Computed values

| compound | space group | system | measured | method | remark | result |
|---|---|---|---|---|---|---|
| Pt2GaSbS2 | P21 | wavelength: 248 | - | HSE06 with independent particles, at long wavelengths | - | long-wave refractive index by independent particles on HSE06's bands 3.86; long-wave birefringence by independent particles on HSE06's bands 0.157 |
| SiPF₇ | P1 | (100) surface plane, different surface termination | - | r2SCAN+rVV10 | - | surface energy 0.1 J/m2 |
| AlNbO₃ | P6̄m2 | - | - | HSE | - | calculated band gap 2.2 eV |
| MgSi(BO₃)₂ | R3̄ | - | - | r2SCAN+U | - | calculated band gap 6.7 eV |
| rock-salt TiN | Fm-3m | - | - | linear response in LDA | - | largest Stoner factor 0.40 |
| Mg₂VIr₃ | P4/mmm | - | - | r²SCAN | the magnetic order is undecided | largest atomic moment 0.73 μB; magnetisation 0.00 T; size of the spin polarisation at Fermi level 0.00 %; lead of parallel spins over the best other order -3 meV per magnetic atom |
| Ba₂GaTaO₆ | Fm3̄m | - | - | HSE | - | energy of formation -2.8 eV/atom |
| Zn₂Sb₃As | P4₁ | - | - | r²SCAN | - | energy of formation -0.1 eV/atom |
| Y₄C₃ | I4̄3d | - | - | r²SCAN | - | shear modulus 28.6 GPa; Young's modulus 76.7 GPa |
| monoclinic LaTaO4 | P21/c | - | - | HSE | - | net moment 0.0 μB/atom |
| MgBeSi₂As₄ | I4̄2m | temperature: 300 | - | Boltzmann equation in r2SCAN | - | mean lattice thermal conductivity in r2SCAN at 300 K 39.3 W/(m K); lattice thermal conductivity in its worst direction at 300 K by the Boltzmann equation in r2SCAN 31.74 W/(m K); ratio of the best direction's lattice thermal conductivity to the worst's at 300 K by the Boltzmann equation in r2SCAN 1.36; mean width of the phonons, as a share of their frequency, at 300 K by the Boltzmann equation in r2SCAN 0.40 %; share of the lattice thermal conductivity that is tunnelling between modes at 300 K by the Boltzmann equation in r2SCAN 0.25 % |
| AgGaSi₂As₄ | I4̄ | - | - | r²SCAN | - | shear modulus 41 GPa; Young's modulus 103 GPa |
| MoTe₃O₉ | R3̄ | - | - | DD-r2SCANH with spin-orbit coupling | - | excess of the least direct gap over the band gap by DD-r2SCANH 0.22 eV |
| Au2Be | I4/mmm | - | - | r²SCAN | - | energy of formation -0.1 eV/atom |
| Ta₈W | I4/mmm | - | - | r²SCAN | - | shear modulus 74 GPa; Young's modulus 198 GPa |
| BaAl₄SnTe₈ | C2 | - | - | PBE0 | - | calculated band gap 2.9 eV |
| Co₃Ge₃Si₄ | Im3̄m | (321) surface plane, nonmagnetic calculation | - | r²SCAN | - | surface energy 1.3 J/m2 |
| 1T-ZrSe2 | P-3m1 | - | - | DD-r2SCANH with spin-orbit coupling | - | excess of the least direct gap over the band gap by DD-r2SCANH 0.88 eV |
| TiNb2O3 | P4/mmm | - | - | r2SCAN+U | - | shear modulus 146 GPa; Young's modulus 367 GPa |
| Na₄Ba₃Ge₂N₆ | C2/m | - | - | r²SCAN | - | density 4.90 g/cm³; energy above competing phases 73 meV/atom; cohesive energy 3.56 eV/atom |
| COF₂ | Cmcm | - | COF2 (phase not stated): density = 1.388 g/cm³ (83 K) | rev-vdW-DF2 | - | density 1.83 g/cm³; energy above competing phases 132 meV/atom |
| TmCr₆GaGe₅ | Pm | u: 6.2, j: 0.76, double counting: fixed, bands: r2scan, kelvin: 600 | - | r2SCAN+DMFT at 600 K with U = 6.2 eV, J = 0.76 eV and a fixed double counting | - | resistivity's change with a tenth of the assumed scattering rate 24 %; paramagnet's electronic thermal conductivity at 600 K by DMFT 9.0 W/(m K) |
| Li₂FeInO₄ | I4̄m2 | - | - | HSE06 with independent particles, at long wavelengths | - | long-wave birefringence by independent particles on HSE06's bands 0.043; long-wave refractive index by independent particles on HSE06's bands 1.98 |
| cubic pyrochlore bismuth pyrotitanate | - | - | - | r²SCAN | - | net moment 0.0 μB/atom |
| BaPbNbVO₆ | F4̄3m | - | - | r²SCAN | - | volume 13 Å³/atom |
| CsPuO₄ | P2₁/c | temperature: 300 | - | Boltzmann equation in PET-OMat, on a structure that the potential relaxed and DFT didn't | without scattering by spins | lattice thermal conductivity along b at 300 K by the Boltzmann equation in a learned potential 1.39 W/(m K); lattice thermal conductivity along c at 300 K by the Boltzmann equation in a learned potential 1.50 W/(m K) |
| Ga₅P₃Se₃ | Pmm2 | (121) surface plane | - | r2SCAN+rVV10 | - | surface energy 0.9 J/m2 |
| Ti₂NbCN₂ | P6₃mc | - | - | r²SCAN | - | volume 10 Å³/atom |
| InAl₃As₄ | P4̄3m | - | - | r²SCAN | - | shear modulus 40 GPa; Young's modulus 101 GPa |
| CuTiNbO₅ | P2₁ | - | - | HSE | - | static permittivity 19 |
| NaIn₂GaSe₃ | Pnnm | - | - | HSE06+D3 | - | volume 24 Å³/atom |
| ScZr₄N₄ | I4/m | - | - | r2SCAN with the coupling to phonons | - | Sommerfeld coefficient γ in r2SCAN, with any correction for spin-orbit coupling 14.67 mJ/(mol K²) |